First-principles data

r2SCAN+rVV10 run on single Sn adatom on monolayer h-BN finished: nearest-neighbor N distance at the lowest-energy site = 2.64 Å, perpendicular height over the clean surface's highest atom, in the most favorable site = 2.83 Å, Bader charge at the preferred adsorption site = 0.03 e, Hirshfeld spin moment (absolute value) of the adsorbed atom at its global-minimum adsorption site = 1.67 μ_B
PBEsol run on single Mo adatom on N-covered Rh(111) (θ_N = 0.25 ML) (remark: the added element's arrangement is assumed) finished: closest N separation at the diffusion saddle point (lowest-barrier hop) = 1.86 Å, height h at the TS of the most favorable hop, above the top atom of the clean surface = 0.78 Å, Bader charge at the transition state of the lowest-barrier hop = 0.96 e, unsigned Hirshfeld spin moment of the adatom in the transition state for the easiest hop = 0.00 μ_B
r2SCAN+rVV10 run on lone tantalum adatom on otherwise adsorbate-free β-Si3N4(0001) (remark: the surface is metastable, as it has a lower form) finished: closest N separation at the diffusion saddle point (lowest-barrier hop) = 1.84 Å, height h at the TS of the most favorable hop, above the top atom of the clean surface = 1.19 Å, Bader charge at the transition state of the lowest-barrier hop = 1.11 e, unsigned Hirshfeld spin moment of the adatom in the transition state for the easiest hop = 1.70 μ_B
rev-vdW-DF2 run on lone magnesium adatom on otherwise adsorbate-free β-Mo2N(001) finished: closest N separation at the diffusion saddle point (lowest-barrier hop) = 2.71 Å, height h at the TS of the most favorable hop, above the top atom of the clean surface = 2.07 Å, Bader charge at the transition state of the lowest-barrier hop = 0.69 e, unsigned Hirshfeld spin moment of the adatom in the transition state for the easiest hop = 0.00 μ_B
r2SCAN+rVV10 run on isolated Fe adatom on the bare AlN(10-10) surface finished: nearest-neighbor N distance at the lowest-energy site = 1.94 Å, perpendicular height over the clean surface's highest atom, in the most favorable site = 1.65 Å, Bader charge at the preferred adsorption site = 0.02 e, Hirshfeld spin moment (absolute value) of the adsorbed atom at its global-minimum adsorption site = 3.76 μ_B